First-principles data

PBEsol on HSE06 geometries gives C(O)–La(Zr) in HZO (Pc) (polar orthorhombic phase, Hf and Zr in alternate (001) planes, charge 0, spin 1/2, on the O site with 1 Hf and 2 Zr at a mean 2.11 Å, about C1 symmetry, nucleus: Zr with 7 O at 2.00 to 2.45 Å and 1 C at 2.18 Å, 2.18 Å from the atom with the most spin) (remark: the isotropic part lacks core polarization) a b(⁹¹Zr) (axial hf coupling, A∥ = a + 2b) of -4.36 MHz.

HSE predicts that C(O)–Si(Zr) in monoclinic zirconia (charge +3, spin 1/2, on the O site with 3 Zr at a mean 2.09 Å, about C1 symmetry, nucleus: Zr with 6 O at 2.02 to 2.26 Å and 1 C at 2.73 Å, 2.73 Å from the atom with the most spin) (remark: the isotropic part lacks core polarization) has a b(⁹¹Zr) (axial hf coupling, A∥ = a + 2b) of -5.47 MHz.